DFT results

crystal & symmetry & theory & density [g/cm3] & mean nearest-neighbour distance [angstrom] & length of lattice vector a [angstrom] & lattice parameter b [angstrom] & lattice parameter c [angstrom] & β (conventional cell) [degrees] \\
\hline
ordered Sc$_{1.5}$Al$_{0.5}$BN$_3$ & Cm & rev-vdW-DF2 & 3.023 & 1.712 & 13.87 & 2.929 & 8.095 & 116.6 \\